Calculated properties

Within PBE, InAlPAs (#25) (+2% uniaxial strain parallel to [100]) is found to have a directionally averaged hole effective mass (harmonic mean) of 0.187 m₀.